compound; case; theory; remark; result
TiO₂(001) (anatase, hydroxylated, terminal OH at 4.7 nm⁻²); N atom (bonded to 2 C, and to Ti of the surface) of intact adsorbed pyridine, θ = 0.78 nm⁻²; r²SCAN ΔSCF on r²SCAN+rVV10 geometries; the real surface's full reconstruction is left out; N 1s BE (vs. E_vac of the adsorbate-free surface, one-point calibration to experiment) 405.00 eV
clean TiN(100); "surface N atom (bonded to 5 Ti, and to Zn of the adsorbate; level with the adsorbate-free surface's top heavy atom) beside intact adsorbed ZnMe2, θ = 0.86 nm⁻²"; r²SCAN ΔSCF on r²SCAN+rVV10 geometries; its lab check passed, but had no case like this; "EB(N 1s) (EF = 0, calibrated to one experimental line) 397.08 eV; ΔEB(N 1s) relative to the substrate line -0.14 eV; initial-state contribution to the N 1s core-level shift relative to the substrate peak -0.09 eV; final-state contribution to the N 1s core-level shift relative to the substrate peak -0.05 eV"
α-Al₂O₃ with a hydroxylated (0001) facet carrying terminal OH at 5.1 nm⁻² and bridged OH at 5.1 nm⁻²; "N atom (bonded to 2 H and C, and to Al of the surface; donating an H bond to O) of intact adsorbed aniline, θ = 0.73 nm⁻²"; PBEsol ΔSCF on r²SCAN+rVV10 geometries; "at best metastable, as a reacted form is lower; a bond of the surface opens"; N 1s BE (vs. E_vac of the adsorbate-free surface, one-point calibration to experiment) 406.45 eV
clean β-Si₃N₄(0001) surface; N atom (bonded to 2 H and N) of intact adsorbed N2H4, θ = 0.67 nm⁻²; PBEsol ΔSCF on r²SCAN+rVV10 geometries; "its lab check passed, but had no case like this; the surface is metastable, as it has a lower form"; "N 1s BE (vs. E_vac of the adsorbate-free surface, one-point calibration to experiment) 406.30 eV; ΔEB(N 1s) relative to the substrate line 3.49 eV"
clean m-HfO₂(001); "N atom (in C10H30N5Ta; bonded to 2 C and Ta, and to Hf of the surface; N-C 1.48 Å, N-Ta 2.70 Å, N-surface Hf 2.25 Å) of reacted Ta(NMe2)5 (split into C8H24N4Ta (on Hf and O) and C2H6N (on Hf)), θ = 0.95 nm⁻²"; r²SCAN ΔSCF on r²SCAN+rVV10 geometries; "its lab check passed, but had no case like this; the surface is metastable, as it has a lower form; includes a rearrangement of the slab; other products may be lower"; N 1s BE (vs. E_vac of the adsorbate-free surface, one-point calibration to experiment) 402.89 eV
AlN(101̄0) with one OH on each surface Al atom and one H on each surface N atom; "N atom (in C6H18N3Ti; bonded to 2 C and Ti; one of 3 alike) of the adsorbed product of the step O-H* + Ti(NMe2)4 → O-Ti(NMe2)3* + HNMe2, θ = 1.08 nm⁻²"; HSE06 ΔSCF on r²SCAN+rVV10 geometries; "its lab check passed, but had no case like this; the surface is metastable, as it has a lower form; the product may have lower forms"; "N 1s BE (vs. E_vac of the adsorbate-free surface, one-point calibration to experiment) 402.91 eV; ΔEB(N 1s) relative to the substrate line 1.01 eV"
GaN(0001) with three OH and one H₂O per four outermost Ga atoms, one on each; "N atom (in C6H8N, which has no bond to the surface; bonded to 3 H and C; donating 3 H bonds to O) of reacted aniline (turned into C6H8N (with H from the slab, with no bond to the surface)), θ = 0.95 nm⁻²"; r²SCAN ΔSCF on r²SCAN+rVV10 geometries; "its lab check passed, but had no case like this; the slab has an unscreened polarization field; the surface is metastable, as it has a lower form; the slab's own field lowers the top's lines by roughly 0.2 eV against the substrate's; other products may be lower"; "N 1s BE (vs. E_vac of the adsorbate-free surface, one-point calibration to experiment) 405.50 eV; ΔEB(N 1s) relative to the substrate line 3.29 eV; initial-state contribution to the N 1s core-level shift relative to the substrate peak 1.35 eV"
bare cubic TaN(100), distorted; "N atom (bonded to 2 C and Ta; one of 3 alike) of intact adsorbed Ta(NMe2)5, coverage 0.65 per nm²"; RPBE ΔSCF on r²SCAN+rVV10 geometries; "its lab check passed, but had no case like this; the thin slab distorts; the surface is metastable, as it has a lower form; partly dissociated, with a bond stretched by over 18%; the slab is probably too thin, so it may be 0.4 eV off; the hole is probably overscreened in this small cell; a charge-transfer final state, so the main line may lie higher"; "EB(N 1s) (EF = 0, calibrated to one experimental line) 398.64 eV; ΔEB(N 1s) relative to the substrate line 0.19 eV"
(101)-oriented α-cristobalite SiO₂ with a single-silanol surface concentration of 4.9 × 10¹⁴ cm⁻²; "N atom (in ClH2NOV; bonded to 2 H and V; donating an H bond to O) of the adsorbed product of the step O-VOCl2* + NH3 → O-VOCl(NH2)* + HCl (earlier: VOCl3 binds at O-H and loses Cl as HCl), θ = 0.61 nm⁻²"; PBEsol ΔSCF on r²SCAN+rVV10 geometries; "its lab check passed, but had no case like this; the product may have lower forms"; N 1s BE (vs. E_vac of the adsorbate-free surface, one-point calibration to experiment) 404.16 eV
Si₀.₅Ge₀.₅(100) with Si–OH and Ge–H on every dimer, alternating sides along the dimer row; "N atom (in N2, which has no bond to the surface; bonded to N; accepting an H bond from O; one of 2 alike) of reacted N2O (split into N2 (with no bond to the surface) and O (on Si)), θ = 0.82 nm⁻²"; r²SCAN ΔSCF on r²SCAN+rVV10 geometries; "one random arrangement of the alloy; other products may be lower; less sure, as electrons probably drifted into a level that the hole pulls down; a charge-transfer final state, so the main line may lie higher"; N 1s BE (vs. E_vac of the adsorbate-free surface, one-point calibration to experiment) 405.68 eV
clean Ge(100)-p(2×2) surface with asymmetric dimers; N atom (bonded to H and 2 C) of intact adsorbed pyrrole, θ = 0.78 nm⁻²; HSE06 ΔSCF on r²SCAN+rVV10 geometries; less sure, as electrons probably drifted into a level that the hole pulls down; N 1s BE (vs. E_vac of the adsorbate-free surface, one-point calibration to experiment) 405.50 eV